First-principles data

Formula	Space group	Functional	Remark	Mixing energy relative to SrGa4S7 and SrAl4S7 in the C2/c structure [meV per atom]
triclinic Ga5Al3Sr2S14	P1, no. 1	optPBE-vdW	doubtful: it includes the strain energy of another functional's geometry	0.779